- ReSe₈W₃ (P6̄m2, #187), uniaxial strain ∥ [112̄0]: +1.6%: PBE+D3(BJ) electronic DOS in a window of about ±0.4 eV centered on the Fermi energy 0.240 states/eV per atom, spin polarization ratio near the Fermi energy 22.45 %, largest atomic spin magnetic moment 0.416 μB, elastic strain energy 1.819 meV per atom, stress along the uniaxial loading direction (positive for tension) 1.915 GPa
- In4Al2N5P (P3m1): MACE-MPA-0 (machine-learned potential) bulk elastic modulus 113 GPa
- CrMnSe₂ (Imm2, #44), lattice fixed to that of CrMnTe₂: LDA electronic DOS in a window of about ±0.2 eV centered on the Fermi energy 0.643 states/eV per atom, spin polarization ratio near the Fermi energy 24.98 %, largest atomic spin magnetic moment 4.054 μB
- bct Sn (I4/mmm, #139), ε_biax = +2.4% in the (110) plane, all other strains zero: r²SCAN ⟨dNN⟩ 3.354 Å, shortest Sn nearest-neighbour distance 3.354 Å, maximum distance from Sn to its first-shell neighbors 3.572 Å
- ClLaLiP (R3m, #160), lattice fixed to that of LiDyPCl: WC theoretical electronic band gap 1.40 eV
- GeSSe, sheet: WC (remark: doubtful) electron affinity (EA) 6.19 eV
- Ni₃Sb (Fm3̄m, #225), lattice fixed to that of Ni₃Al: r²SCAN electronic DOS in a window of about ±0.2 eV centered on the Fermi energy 0.526 states/eV per atom, avg. Fermi velocity vF 6.271 10⁵ m/s, largest atomic spin magnetic moment 0.000 μB
- Ge2Sb2S5 (Cm): PET-OMat-S (machine-learned potential) V/N 24.8 Å³ per atom
- bridgmanite (MgO₃Si), uniaxial strain ∥ [100]: +0.75%: LDA theoretical Eg^dir 5.861 eV [experiment: unstrained MgO3Si (enstatite, Pbca): band gap = 8.8 eV (300 K, normal-incidence specular reflectance)]
- Co₃Fe₂Pt (Cmmm, #65), (100) in-plane biaxial strain of +1.6%: GGA-PBEsol unit-cell edge length a 4.059 Å, length of lattice vector b 12.36 Å, unit-cell edge length c 2.848 Å, D_calc 11.24 g/cm3, ⟨dNN⟩ 2.442 Å, shortest Pt nearest-neighbour distance 2.479 Å
- GaIn₃Se₂Te₂ (P3m1, #156): PET-OMAD-S+D3(BJ) (machine-learned potential) Hill-averaged shear modulus GH 17.04 GPa, polycrystalline Young's modulus (Hill) 43.64 GPa, C11 64.01 GPa, C12 24.70 GPa, C13 18.04 GPa, C33 51.72 GPa
- Al4P3As (Amm2): GFN1-xTB (tight binding) V/N 21.4 Å³ per atom
- BaO₆SrTi₂ (R3m, #160): GGA-PBEsol V/N 12.3 Å³ per atom
- AlN₃Sc₂ (I4̄m2, #119): GGA-PBEsol V/N 12.9 Å³ per atom
- Na3GdCl6 (R-3): PBE+U unit-cell edge length a 7.127 Å, unit-cell edge length c 19.12 Å
- CaLaO₆Ti₂ (Fm3̄m, #225), at a pressure of 6 GPa: PBE+U+SOC electronic DOS in a window of about ±0.2 eV centered on the Fermi energy 0.286 states/eV per atom